Calculated properties

F on O's site next to F on O's site in HfO2 (Pca21) (charge +1, spin 1/2, on the O site with 3 Hf at a mean 2.10 Å and the O site with 3 Hf at a mean 2.10 Å, about C1 symmetry, nucleus: F with 3 Hf at 2.14 to 2.31 Å, part of the defect, 2.31 Å from the atom with the most spin) was studied in r²SCAN on HSE06 geometries (remark: this charge is never the stable one; the electron may be partly the host's own), where its spin density integrated over the atom's Voronoi cell equals 0.068 electrons.
Substitutional vanadium on the silicon site in β-SiC (3C polytype, charge 0, spin 1/2, about D2d symmetry, nucleus: Si with 4 C at 1.89 Å, 4.36 Å from the atom with the most spin, mean of 4 alike) was studied in r²SCAN on HSE06 geometries, where its spin density integrated over the atom's Voronoi cell equals 0.000 electrons.